First-principles data

We ran GW (G0W0 from PBE) on body-centered cubic ruthenium metal and found that its average DOS within approximately ±0.2 eV of the Fermi level is 2.008 states/eV per atom and its mean Fermi speed is 3.511 10⁵ m/s.
When the manganese gold fluoride MnAuF$_{6}$ (space group R$\bar{3}$) is calculated with TM, the magnetic moment per atom is 0.25 μB per atom.